WAlO4 (C2/m), Mo substituting for Al, 1 in 8 by optB86b-vdW → net spin moment of the cell 3.004 μB, largest spin moment on one atom 2.034 μB
chalcopyrite-type ZnSiP2, Ni-on-Zn substitution, substitution level 1/8 by GGA-PBEsol (remark: doubtful: the moment doesn't fit the electron count, so bands are partly filled on this k-mesh) → net spin moment of the cell 1.331 μB, largest spin moment on one atom 0.538 μB
Al2CaO4 (P21/m), Nb-on-Ca substitution, substitution level 1/4 by r2SCAN+D3(BJ)-ATM → net spin moment of the cell 1 μB, largest spin moment on one atom 0.607 μB
ZnNa2GeO4 (Pc), neutral Na vacancy defect (site 2 of 2), simulation box of 32 atoms by GGA-PBEsol → net spin moment of the cell 1 μB, largest spin moment on one atom 0.114 μB
Al2MgO4 spinel, Mo-on-Al substitution, substitution level 1/16 by GGA-PBEsol → net spin moment of the cell 3 μB
FeZnPO5 (P-1), neutral Fe vacancy defect (site 1 of 2), simulation box of 32 atoms by r²SCAN → net spin moment of the cell 4 μB, largest spin moment on one atom 3.280 μB
zircon VScO4, Pd-on-vanadium substitution, substitution level 1/8 by mTASK → net spin moment of the cell 1 μB, largest spin moment on one atom 0.367 μB
α-MnMoO4 (C2/m), Ga substituting for Mn (site 2 of 2), 1 in 4 by TASK (remark: not the ground state) → net spin moment of the cell 16 μB, largest spin moment on one atom 4.554 μB
NaAl11N12 (R3), far pair by optB88-vdW (remark: doubtful: the cell, or its vacuum, may be too small for this result) → net spin moment of the cell 0.003 μB
hexagonal ZnTe (P63mc), Fe-on-Zn substitution, Fe doping level: 12.5% by BLYP → net spin moment of the cell 4 μB, largest spin moment on one atom 3.412 μB
Ga4Al2P3Sb3 (P3m1), neutral Ga vacancy (site 2 of 4), 36-atom cell by AM05 (remark: doubtful) → net spin moment of the cell 0.412 μB, largest spin moment on one atom 0.097 μB
CoPd2Cs2S4 (Fmmm), neutral Co vacancy defect, simulation box of 36 atoms by GGA-PBEsol → net spin moment of the cell 5 μB, largest spin moment on one atom 1.176 μB